First-principles data

- Ti2Co3CuGa2 in Pn-3m, double counting: fixed, bands: pbesol, kelvin: 600: PBEsol+DMFT at 600 K with a fixed double counting, paramagnetic band gap of the paramagnetic state from DMFT 0.0 eV, DMFT mass enhancement 1.76, Sommerfeld coefficient γ per formula unit from DMFT 34.3 mJ/(mol K²), largest long-lived local moment along one axis in paramagnetic DMFT 0.42 Bohr magnetons, largest DMFT instantaneous on-site magnetic moment (z component) 1.60 Bohr magnetons
- NbMn6AlC2 in Fm-3m, double counting: fixed, bands: pbesol, kelvin: 600: PBEsol+DMFT at 600 K with a fixed double counting, paramagnetic band gap of the paramagnetic state from DMFT 0.0 eV, DMFT mass enhancement 3.19, Sommerfeld coefficient γ per formula unit from DMFT 108.2 mJ/(mol K²), largest long-lived local moment along one axis in paramagnetic DMFT 1.56 Bohr magnetons, largest DMFT instantaneous on-site magnetic moment (z component) 2.47 Bohr magnetons